Simulation summary

Crystal & Space group & Method & Result \\
\hline
Zr5Cr5P5H3 & Pmmn & DFT-r2SCAN & density 6.06 g/cm³; energy above competing phases 125 meV/atom; cohesive energy 4.68 eV/atom; states at Fermi level 0.38 per eV per atom \\
trigonal Li$_{2}$MgCr$_{2}$O$_{8}$ & P$\bar{3}$ & DFT-r2SCAN & oxidation limit against Li 4.08 V; reduction limit against Li 3.15 V; capacity for Li of the first step of oxidation 99 mAh/g; capacity for Li of the first step of reduction 119 mAh/g \\
tetragonal SrPt$_{4}$Si$_{4}$ & P4$_{2}$/nmc & DFT-r2SCAN & volume 17 Å³/atom \\
triclinic Pd$_{2}$I$_{2}$BrCl & P1 & r2SCAN+rVV10 & energy of formation -0.4 eV/atom \\
hexagonal Cr$_{2}$NH & P6$_{3}$/mmc & DFT-r2SCAN & energy of formation -0.3 eV/atom \\
Ti4Ga & I4/m & DFT-r2SCAN & volume 17 Å³/atom \\
InCo$_{2}$NaSe$_{4}$ & P$\bar{3}$m1 & r2SCAN+rVV10 & volume 22 Å³/atom \\
Sr6Mn3O10 & Immm & r2SCAN+U & net moment 0.0 μB/atom \\
rhombohedral TlPt$_{2}$S$_{3}$ & R$\bar{3}$m & DD-r2SCANH with spin-orbit coupling & calculated band gap 1.3 eV \\
Rb3ErO3 & C2/m & DFT-r2SCAN & density 4.76 g/cm³ \\
tetragonal Ba$_{2}$ScOsO$_{6}$ & P4/mmm & DFT-r2SCAN & density 7.40 g/cm³; energy above competing phases 114 meV/atom; cohesive energy 6.00 eV/atom \\
Na2Be2GeSe & Pmma & r2SCAN+rVV10 & calculated least direct gap 0.76 eV \\
cubic LiCu$_{3}$HfS$_{4}$ & P$\bar{4}$3m & DFT-HSE06 & calculated band gap 3.2 eV \\
cubic LiBiS$_{2}$ & Fd$\bar{3}$m & DFT-PBE & density 5.32 g/cm³; cohesive energy 3.31 eV/atom \\
ZnAlS2Br & P3m1 & r2SCAN+rVV10 & net moment 0.0 μB/atom \\
monoclinic La$_{2}$BiH$_{3}$ & C2/m & r2SCANh & calculated band gap 1.1 eV \\